Σ3 (111)[1-10] symmetric tilt CSL boundary in CsCl-type IrAl with Al substituted by Ni, solute concentration at the boundary of 1 atom/0.62 nm² / RPBE (remark: not checked against measurements; the solute relaxes over 1 Å off that site) / min E_seg vs. substitutional solute in bulk IrAl (E_seg < 0: segregation favored) 0.45 eV